First-principles data

1. ErCl3 [C2/m]: DFT-r2SCAN density 3.66 g/cm³, energy above competing phases -502 meV/atom; vs observed: density 3.77 g/cm³ (monoclinic, 298 K, X-ray density)
2. Ti3Cd2 [I4/mmm]: r2SCAN+rVV10 density 6.71 g/cm³, energy above competing phases 37 meV/atom, cohesive energy 3.53 eV/atom, states at Fermi level 0.75 per eV per atom